{"compound": "bare tetragonal SrTiO3(001), TiO2-ended", "system": "ordered monolayer of the phosphonic acid C18H39O3P (R-PO(OH)2 → RPO3H* + H*, R = octadecyl, H* on a surface anion)", "method": "r2SCAN+rVV10 on rev-vdW-DF2 geometries", "remark": "this kind of calculation missed its lab check", "packing density with the lowest energy per molecule (out of 2.2, 3.3 and 4.95) [molecules/nm²]": 3.30}
{"compound": "bare W(110)", "system": "ordered monolayer of the thiol C6H6S (R-SH → RS* + ½ H2, R = phenyl)", "method": "BEEF-vdW on rev-vdW-DF2 geometries", "remark": "this kind of calculation missed its lab check; at one density or more, a ring has leant over, and binds through its carbons", "packing density with the lowest energy per molecule (out of 3.54, 4.04 and 4.72) [molecules/nm²]": 3.54}
{"compound": "bare β-Mo2N(001)", "system": "ordered monolayer of the amine C4H11N (R-NH2 → RNH2*, R = butyl)", "method": "r2SCAN+rVV10 on rev-vdW-DF2 geometries", "remark": "this kind of calculation missed its lab check; r2SCAN+rVV10's magnetism here may be an artefact", "packing density with the lowest energy per molecule (out of 3.69 and 5.54) [molecules/nm²]": 3.69}
{"compound": "pristine Ir(111)", "system": "ordered monolayer of the alcohol C12H26O (R-OH → RO* + ½ H2, R = dodecyl)", "method": "BEEF-vdW on rev-vdW-DF2 geometries", "remark": "this kind of calculation missed its lab check", "packing density with the lowest energy per molecule (out of 3.93, 4.49 and 5.24) [molecules/nm²]": 5.24}
{"compound": "pristine Ti(0001)", "system": "ordered monolayer of the amine C8H19N (R-NH2 → RNH2*, R = octyl)", "method": "optB88-vdW on rev-vdW-DF2 geometries", "remark": "this kind of calculation missed its lab check; r2SCAN+rVV10's magnetism here may be an artefact; at one density or more, without spin, though the layer may be magnetic", "packing density with the lowest energy per molecule (out of 3.85, 4.49 and 5.39) [molecules/nm²]": 3.85}
{"compound": "bare Ag(111)", "system": "ordered monolayer of the carboxylic acid C12H25NO2 (R-COOH → RCOO* + ½ H2, R = 11-aminoundecyl)", "method": "r2SCAN+rVV10 on rev-vdW-DF2 geometries", "remark": "this kind of calculation missed its lab check", "packing density with the lowest energy per molecule (out of 3.97, 4.63 and 5.56) [molecules/nm²]": 5.56}
{"compound": "4H-SiC(0001) surface with 1 ML OH (one per outermost Si atom)", "system": "ordered monolayer of the aminosilane C8H21NSi (O-H* + R-SiMe2(NMe2) → O-SiMe2R* + HNMe2, R = butyl)", "method": "r2SCAN+rVV10 on rev-vdW-DF2 geometries", "remark": "this kind of calculation missed its lab check; on the hexagonally stacked one of this polytype's two terraces; at one density or more, the reference surface relaxed to a lower form", "packing density with the lowest energy per molecule (out of 2.04, 2.44 and 3.05) [molecules/nm²]": 2.04}
{"compound": "adsorbate-free β-phase Ga2O3(010)", "system": "ordered monolayer of the alcohol C18H38O (R-OH → RO* + H*, R = octadecyl, H* on a surface anion)", "method": "r2SCAN+rVV10 on rev-vdW-DF2 geometries", "remark": "this kind of calculation missed its lab check; at one density or more, includes a rearrangement of the surface", "packing density with the lowest energy per molecule (out of 1.46, 2.91 and 4.37) [molecules/nm²]": 1.46}
{"compound": "bare tetragonal W2N(001), of the β-Mo2N type", "system": "ordered monolayer of the thiol C18H38S (R-SH → RS* + ½ H2, R = octadecyl)", "method": "optB88-vdW on rev-vdW-DF2 geometries", "remark": "this kind of calculation missed its lab check", "packing density with the lowest energy per molecule (out of 3.64 and 5.46) [molecules/nm²]": 3.64}
{"compound": "bare (110) surface of NiAl", "system": "ordered monolayer of the carboxylic acid C13H10O2 (R-COOH → RCOO* + ½ H2, R = biphenyl-4-yl)", "method": "rev-vdW-DF2", "remark": "this kind of calculation missed its lab check", "packing density with the lowest energy per molecule (out of 3.46 and 4.33) [molecules/nm²]": 4.33}
{"compound": "pristine anatase TiO2(101)", "system": "ordered monolayer of the carboxylic acid C7H5F9O2 (R-COOH → RCOO* + H*, R = 1H,1H,2H,2H-perfluorohexyl, H* on a surface anion)", "method": "rev-vdW-DF2", "remark": "this kind of calculation missed its lab check", "packing density with the lowest energy per molecule (out of 2.07, 2.58 and 3.45) [molecules/nm²]": 2.58}
{"compound": "pristine Co(0001)", "system": "ordered monolayer of the phosphonic acid C12H24F3O3P (R-PO(OH)2 → RPO3H* + ½ H2, R = 12,12,12-trifluorododecyl)", "method": "optB88-vdW on rev-vdW-DF2 geometries", "remark": "this kind of calculation missed its lab check", "packing density with the lowest energy per molecule (out of 3.17, 3.81 and 4.76) [molecules/nm²]": 4.76}
{"compound": "pristine Pt(111)", "system": "ordered monolayer of the phosphonic acid C11H23O3P (R-PO(OH)2 → RPO3H* + ½ H2, R = undec-10-enyl)", "method": "r2SCAN+rVV10 on rev-vdW-DF2 geometries", "remark": "this kind of calculation missed its lab check; at one density or more, includes a rearrangement of the surface", "packing density with the lowest energy per molecule (out of 3.75, 4.28 and 5) [molecules/nm²]": 5.00}
{"compound": "bare (100) surface of ZrN", "system": "ordered monolayer of the carboxylic acid C11H5F17O2 (R-COOH → RCOO* + ½ H2, R = 1H,1H,2H,2H-perfluorodecyl)", "method": "optB88-vdW on rev-vdW-DF2 geometries", "remark": "this kind of calculation missed its lab check", "packing density with the lowest energy per molecule (out of 2.73, 3.18 and 3.82) [molecules/nm²]": 3.82}
{"compound": "bare (100) surface of MgO", "system": "ordered monolayer of the carboxylic acid C5H10O2 (R-COOH → RCOO* + H*, R = butyl, H* on a surface anion)", "method": "BEEF-vdW on rev-vdW-DF2 geometries", "remark": "this kind of calculation missed its lab check", "packing density with the lowest energy per molecule (out of 3.25, 3.79 and 4.55) [molecules/nm²]": 4.55}
{"compound": "pristine Ni(111)", "system": "ordered monolayer of the carboxylic acid C7HF5O2 (R-COOH → RCOO* + ½ H2, R = pentafluorophenyl)", "method": "BEEF-vdW on rev-vdW-DF2 geometries", "remark": "this kind of calculation missed its lab check", "packing density with the lowest energy per molecule (out of 2.75, 3.21 and 3.85) [molecules/nm²]": 3.85}
{"compound": "bare Au(111)", "system": "ordered monolayer of the carboxylic acid C12H24O3 (R-COOH → RCOO* + ½ H2, R = 11-hydroxyundecyl)", "method": "r2SCAN+rVV10 on rev-vdW-DF2 geometries", "remark": "this kind of calculation missed its lab check; without the herringbone reconstruction", "packing density with the lowest energy per molecule (out of 3.92, 4.58 and 5.49) [molecules/nm²]": 5.49}
{"compound": "pristine Nb(110)", "system": "ordered monolayer of the phosphonic acid C8H19O3P (R-PO(OH)2 → RPO3H* + ½ H2, R = octyl)", "method": "rev-vdW-DF2", "remark": "this kind of calculation missed its lab check", "packing density with the lowest energy per molecule (out of 3.72, 4.34 and 5.21) [molecules/nm²]": 3.72}
{"compound": "bare (10-10) surface of GaN", "system": "ordered monolayer of the carboxylic acid C3H6O2 (R-COOH → RCOO* + H*, R = ethyl, H* on a surface anion)", "method": "BEEF-vdW on rev-vdW-DF2 geometries", "remark": "this kind of calculation missed its lab check", "packing density with the lowest energy per molecule (out of 2.43, 3.04 and 4.06) [molecules/nm²]": 3.04}
{"compound": "bare ZnO(10-10) in the wurtzite structure", "system": "ordered monolayer of the thiol C6HF5S (R-SH → RS* + H*, R = pentafluorophenyl, H* on a surface anion)", "method": "BEEF-vdW on rev-vdW-DF2 geometries", "remark": "this kind of calculation missed its lab check", "packing density with the lowest energy per molecule (out of 2.39, 2.98 and 3.98) [molecules/nm²]": 2.98}
{"compound": "bare RuO2(110)", "system": "ordered monolayer of the thiol C12H26S (R-SH → RS* + H*, R = dodecyl, H* on a surface anion)", "method": "r2SCAN+rVV10 on rev-vdW-DF2 geometries", "remark": "this kind of calculation missed its lab check; r2SCAN+rVV10's magnetism here may be an artefact; at one density or more, a packing that reacted further is lower, so the layer may not last; at one density or more, without spin, though the layer may be magnetic", "packing density with the lowest energy per molecule (out of 2.55, 3.4 and 5.1) [molecules/nm²]": 2.55}
{"compound": "hydroxylated α-Al2O3(0001), with 15.3 bridging OH per nm²", "system": "ordered monolayer of the aminosilane C10H16F9NSi (O-H* + R-SiMe2(NMe2) → O-SiMe2R* + HNMe2, R = 1H,1H,2H,2H-perfluorohexyl)", "method": "optB88-vdW on rev-vdW-DF2 geometries", "remark": "this kind of calculation missed its lab check", "packing density with the lowest energy per molecule (out of 2.04, 2.56 and 3.41) [molecules/nm²]": 2.04}
{"compound": "Si(111), with one OH on each top Si atom", "system": "ordered monolayer of the aminosilane C12H29NSi (O-H* + R-SiMe2(NMe2) → O-SiMe2R* + HNMe2, R = octyl)", "method": "optB88-vdW on rev-vdW-DF2 geometries", "remark": "this kind of calculation missed its lab check; at one density or more, includes a rearrangement of the surface", "packing density with the lowest energy per molecule (out of 2.23, 2.61 and 3.13) [molecules/nm²]": 2.61}
{"compound": "bare AlN(10-10)", "system": "ordered monolayer of the thiol C11H25NS (R-SH → RS* + H*, R = 11-aminoundecyl, H* on a surface anion)", "method": "r2SCAN+rVV10 on rev-vdW-DF2 geometries", "remark": "this kind of calculation missed its lab check", "packing density with the lowest energy per molecule (out of 2.59, 3.24 and 4.32) [molecules/nm²]": 4.32}
{"compound": "bare Mo(110)", "system": "ordered monolayer of the thiol C6HF5S (R-SH → RS* + ½ H2, R = pentafluorophenyl)", "method": "r2SCAN+rVV10 on rev-vdW-DF2 geometries", "remark": "this kind of calculation missed its lab check; at one density or more, a packing with broken molecules is lower, so the layer may not last", "packing density with the lowest energy per molecule (out of 2.86, 3.58 and 4.09) [molecules/nm²]": 4.09}
{"compound": "pristine Re(0001)", "system": "ordered monolayer of the thiol C18H38S (R-SH → RS* + ½ H2, R = octadecyl)", "method": "rev-vdW-DF2", "remark": "this kind of calculation missed its lab check", "packing density with the lowest energy per molecule (out of 3.81, 4.36 and 5.08) [molecules/nm²]": 4.36}
{"compound": "pristine Cu(110)", "system": "ordered monolayer of the carboxylic acid C11H5F17O2 (R-COOH → RCOO* + ½ H2, R = 1H,1H,2H,2H-perfluorodecyl)", "method": "BEEF-vdW on rev-vdW-DF2 geometries", "remark": "this kind of calculation missed its lab check", "packing density with the lowest energy per molecule (out of 2.79, 3.19 and 3.72) [molecules/nm²]": 3.72}
{"compound": "pristine Rh(111)", "system": "ordered monolayer of the phosphonic acid C8H19O3P (R-PO(OH)2 → RPO3* + H2, R = octyl)", "method": "r2SCAN+rVV10 on rev-vdW-DF2 geometries", "remark": "this kind of calculation missed its lab check", "packing density with the lowest energy per molecule (out of 3.22, 4.02 and 4.6) [molecules/nm²]": 4.02}
{"compound": "bare (110) surface of RuAl", "system": "ordered monolayer of the alcohol C8H18O (R-OH → RO* + ½ H2, R = octyl)", "method": "rev-vdW-DF2", "remark": "this kind of calculation missed its lab check; r2SCAN+rVV10's magnetism here may be an artefact", "packing density with the lowest energy per molecule (out of 3.19, 3.99 and 5.32) [molecules/nm²]": 3.99}
{"compound": "bare Cu2O(111)", "system": "ordered monolayer of the carboxylic acid C8H8O2 (R-COOH → RCOO* + H*, R = benzyl, H* on a surface anion)", "method": "optB88-vdW on rev-vdW-DF2 geometries", "remark": "this kind of calculation missed its lab check; a non-stoichiometric surface may be more stable; at one density or more, not every molecule is bonded to the surface; at one density or more, protons moved, so the layer isn't quite the equation's product; at one density or more, includes a rearrangement of the surface", "packing density with the lowest energy per molecule (out of 3.23 and 4.84) [molecules/nm²]": 3.23}
{"compound": "bare Al(111)", "system": "ordered monolayer of the sulfonic acid C18H38O3S (R-SO3H → RSO3* + ½ H2, R = octadecyl)", "method": "BEEF-vdW on rev-vdW-DF2 geometries", "remark": "this kind of calculation missed its lab check", "packing density with the lowest energy per molecule (out of 3.63, 4.15 and 4.84) [molecules/nm²]": 3.63}
{"compound": "hydrogen-terminated germanium (111) surface with a single hydrogen atom on every outermost germanium atom", "system": "ordered monolayer of the alkyne C6H10 (Ge-H* + R-C≡CH → Ge-CH=CHR*, R = butyl)", "method": "r2SCAN+rVV10 on rev-vdW-DF2 geometries", "remark": "this kind of calculation missed its lab check", "packing density with the lowest energy per molecule (out of 3.61 and 4.81) [molecules/nm²]": 4.81}